SrCu2Al3 (Cmcm), Si substituting for Al (7-fold site), 1 in 12 | r²SCAN+SOC (remark: doubtful: it includes the strain energy of another functional's geometry) | energy of substitution 0.2 eV
scandium titanium vanadium oxide (Sc2TiVO6) (R3, no. 146) | DFT (PBEsol) (remark: not the ground state) | incompressibility 199 GPa
potassium gold chloride (KAuCl2) (C2/m, no. 12) | DFT (PBEsol) | average volume per atom 38 Å3/atom
lead mercury sulfide (Pb2HgS3) (C2/m, no. 12) | DFT (PBEsol) | electron effective mass 0.20 m0
magnesium iridium aluminum boride (Mg2Ir5AlB2) (P4/mbm, no. 127), V_Ir^{×} (14-fold site), cell size N_atoms = 40 | r2SCAN meta-GGA | density of states within about 0.4 eV of the Fermi energy 0.252 states/eV per atom
MoReS4 (Pm), sheet, 1 layer | rVV10 | formation energy -0.6 eV/atom
barium silver indium selenide (BaAg2InSe4) (I-42m, no. 121) | PET-MAD-S 1.6 (machine-learned potential) | C44 13.88 GPa | Poisson's ratio νH in the Hill approximation 0.335 | longitudinal sound velocity vl (polycrystalline) 3.324 km s⁻¹ | polycrystalline shear wave velocity 1.657 km s⁻¹ | Debye temperature from elastic wave velocities 183.3 K
indium gallium aluminum phosphide (InGaAlP3) (Cc, no. 9), (010) face, film thickness 17.8 Å | WC | EA 4.0 eV